Computed values

Compound	Symmetry	Theory	E_mix (ref. Zr3Se2 and Zr3S2, both I4/mmm) [meV per atom]
Zr6Se3S	Amm2	HSE06 hybrid DFT	8.381
Zr6SeS3	Amm2	r2SCAN meta-GGA	11.35
Zr3SeS	Cmcm	HSE06 hybrid DFT	14.49